DFT results

[DFT-PBE] ordered InP0.4As0.6(11-20) slab (space group R3m), thickness t = 6.5 Å: surface energy = 0.52 J/m²
[DFT-PBEsol] PtPdGeSi(100) slab (space group Pmn21), thickness t = 3.6 Å: surface energy = 1.22 J/m²
[DFT (LDA)] hcp Ag(0001) slab (space group P63/mmc), thickness t = 7.2 Å (remark: doubtful: it includes the strain energy of another functional's geometry): surface energy = 1.17 J/m² [measured: Ag (Fm-3m): mean surface energy 1.14 J/m² (crystal-vapour)]
[DFT (LDA)] CoNi3B2 (space group Fmm2), (110) surface, 7.3 Å film (remark: doubtful: it includes the strain energy of another functional's geometry): surface energy = 3.27 J/m²
[DFT (LDA)] Al5P2As2Sb (space group Imm2), (010) surface, 8.1 Å film: surface energy = 0.90 J/m²
[DFT-PBEsol] TiCo (space group Pm-3m), (110) surface, 6.2 Å film: surface energy = 2.04 J/m²
[PET-OMAD-S (machine-learned potential)] TiSi2-type TiGe2(010) slab, thickness t = 10.8 Å: surface energy = 1.59 J/m²
[DFT-PBEsol] BaSrRuO4(100) slab (space group I4mm), thickness t = 3.9 Å: surface energy = 0.85 J/m²
[DFT-PBE] HfCo2Si(110) slab (space group P4/mmm), thickness t = 7.9 Å (remark: doubtful: it includes the strain energy of another functional's geometry): surface energy = 1.44 J/m²
[DFT (r2SCAN)] Sc2CN(110) slab (space group P4/mmm), thickness t = 9.2 Å: surface energy = 1.37 J/m²
[PBEsol+D3(BJ)] 2H-ZnS(11-20) slab, thickness t = 7.6 Å (remark: doubtful: it includes the strain energy of another functional's geometry): surface energy = 0.74 J/m²
[DFT-PBE] FePd(11-20) slab (space group P-6m2), thickness t = 8.2 Å: surface energy = 1.53 J/m²